1. O2 on Se's site in free-standing monolayer 2H-MoSe2: r2SCAN+rVV10 with spin–orbit coupling (remark: such values missed their lab check) E(+1/0) - E_VBM -0.35 eV, donor ionization energy (+1/0) 1.81 eV, vacuum-aligned ε(+1/0) -5.83 eV, acceptor ionization energy (0/-1) 1.68 eV, E_CBM - E(0/-1) -0.22 eV, vacuum-aligned ε(0/-1) -3.80 eV
2. the reaction cyclo[CH(CH3)CH2CH2CH2CH2]* → cyclo[C(CH3)CH2CH2CH2CH2]* + H* on Pt(111): rev-vdW-DF2 C-H bond length in the transition state (breaking bond) 1.58 Å, modulus of the imaginary harmonic frequency of the transition structure on a rigid slab 918 cm-1, transition-state net Bader charge of the adsorbate 0.26 e, zero-point energy contribution to the forward activation barrier -0.12 eV
3. NH3 on amorphous SiO2 with fluorine at 4.1 per nm², intact molecule, surface coverage 0.69 nm^-2: ωB97M-V//r2SCAN+rVV10 (remark: not checked against measurements; one small patch, and a learned potential made the glass; the surface is metastable, as it has a lower form) ΔE_ads (negative means binding) -0.57 eV
4. freestanding HfO2 membrane with (110) faces and 4 cation layers, derived from the tetragonal P42/nmc polymorph, hkl in the 3.6 × 3.6 × 5.2 Å cell setting, O → 2 F substitution at a coverage of 2 per 26 Å² on each surface: r2SCAN+rVV10 (remark: not checked against measurements) energy of the parent bulk crystal relative to the bulk monoclinic (P21/c) phase 127.8 meV per cation
5. the gas-phase dissociation Pd(O2CH)2⁺ → Pd(O2CH)⁺ + O2CH: ωB97M-V//ωB97X-D3(BJ) (remark: not checked against measurements) D(0 K) 2.24 eV
6. gaseous MoHF5, name: pentafluorohydridomolybdenum: ωB97M-V//ωB97X-D3(BJ) F 2p AO contribution to the ionized MO (vertical ionization) 40 %, H 1s AO contribution to the ionized MO (vertical ionization) 33 %, Mo 4d AO contribution to the ionized MO (vertical ionization) 20 %, hole-orbital RMS radius (vertical ionisation) 1.6 Å
7. bare Mo(110), reaction Ru(EtCp)2 → C14H17Ru* + H* (by C-H scission; Ru(EtCp)2 = bis(ethylcyclopentadienyl)ruthenium) at a full inhibitor layer of acetylacetone (enol) (bound by Hacac → C5H7O2* + ½ H2; 3.3 per nm²), less one molecule per cell,, 1.54 nm² cell: rev-vdW-DF2//r2SCAN+rVV10 (remark: not checked against measurements; an unconfirmed saddle) energy of the transition state with respect to the separated reactants 1.00 eV, activation barrier from the adsorbed state 1.73 eV, shift of the transition-state energy by the inhibitor, inhibited less uninhibited surface, each at its best site 3.70 eV
8. amorphous InGaZnO4 of low density (5.24 g/cm³), In atom (bonded to 5 O; 3.47 Å from the defect) at interstitial H (charge +1; as a hydroxyl; nearest metals In at 2.6 Å, In at 2.6 Å, In at 2.9 Å, Ga at 3.1 Å and In at 3.1 Å): HSE06 on r2SCAN geometries (remark: such values missed their lab check, which had only other elements; a learned potential made the glass) ¹¹⁵In NQCC (C_Q) -304 MHz
9. (La, Ta) co-doped rutile TiO2 with 1 La and 1 Ta on Ti sites in 16 formula units, lowest-energy configuration found, zero stress, space group P1: r2SCAN+rVV10 (remark: not checked against measurements; the rutile cell is partly reconstructed; the rutile cell can't hold a distortion that may lower it) normalized projection of the VBM onto O atoms 0.98, normalised weight w_Ti at the conduction band edge 0.92, normalised weight w_O at the conduction band edge 0.05
10. the aqueous oxidation of the Ge-Si bond of Ge(OH)3-SiH3 (a cluster model of SiGe) by HO2⁻, 3 further explicit waters, etchant at 1 mol/L, multistep oxidation: ωB97M-V/C-PCM//B3LYP-D4 (remark: this method missed its lab check) G(reactant complex) − G(separated reactants) at 25 °C -9.6 kJ/mol, ΔG‡(TS1) vs. separated reactants (Si–O formation, 25 °C) 2.8 kJ/mol, Gibbs free energy change from the isolated reactants to the first intermediate, in which the bond remains intact, at 25 °C -14.8 kJ/mol, relative free energy of TS2 at 25 °C (Ge-Si cleavage, separated reactants taken as zero) -5.2 kJ/mol, free energy of INT2 (bond broken, no replacement group bound) with respect to the isolated reactants at 25 °C -76.4 kJ/mol, G(TS3) − ΣG(isolated reactants) for Si–O bond making with H transfer at 25 °C -40.9 kJ/mol
11. monoclinic gallia, As(Ga) defect, charge +2, on the Ga site with 4 O at 1.84 to 1.87 Å, atom: Ga with 4 O at 1.82 to 1.93 Å, 3.1 Å from the defect: HSE06 ΔSCF on r2SCAN geometries (remark: such values missed their lab check, which had only other elements) Ga 2p BE shift referenced to the same crystallographic site in the pristine host 1.03 eV, Ga 2p core-level binding energy shift relative to the average over Ga sites in the perfect crystal 1.08 eV
12. gaseous Pt(C5Me5)2: PBE0-D3(BJ) min. d(Pt-C) (central atom–ligand) 2.107 Å, maximum Pt-C distance between the central atom and its ligands 2.759 Å, IAO atomic charge at the Pt centre 0.58 e, central-atom Pt charge from Bader charge analysis 0.25 e